First-principles data

[PW91] cubic perovskite cesium cadmium fluoride in Pm-3m: calculated minimum direct band gap = 4.186 eV
[PBEsol] Ta2TiVGe4 in P2/m: net magnetization = 0.08 Bohr magnetons per atom
[PBE] CSi2 in C2/m: ρ = 2.803 g/cm3, mean nearest-neighbour (NN) spacing = 1.821 Å, a-axis lattice constant = 11.30 Å, length of lattice vector b = 3.240 Å, lattice parameter c = 4.897 Å, ∠(a, c) of the conventional cell = 115.7 deg
[MACE-MPA-0 (machine-learned potential)] MgZnO2 in Cm: volume per atom = 12.3 Å³/atom